Computed values

ordered Ta0.5Nb0.5Mo4 (Cmmm, no. 65) by PET-OMat-S (machine-learned potential) → isotropic shear modulus μ (Hill approximation) 100.3 GPa, VRH Young's modulus 263.8 GPa, max. Γ phonon freq. (computed cell) 256.4 cm^-1, TaMo4–NbMo4 mixing energy (I4/mmm endmembers as reference) 0.618 meV per atom, ν_H 0.315, longitudinal sound speed in the polycrystalline material 5.900 km s⁻¹
AuCuGa2Se4 (I-42m, no. 121) by HSE06 → volume per atom 23.3 A^3/atom
BeAg2SiTe4 (I-42m) by r²SCAN+rVV10 (remark: doubtful: it includes the strain energy of another functional's geometry) → formation energy from the elements -0.11 eV per atom
CaGe3S4 (Pm, no. 6), (010) biaxial strain, ε = -1.2% by GW (G0W0@r²SCAN) → calculated smallest direct gap 1.000 eV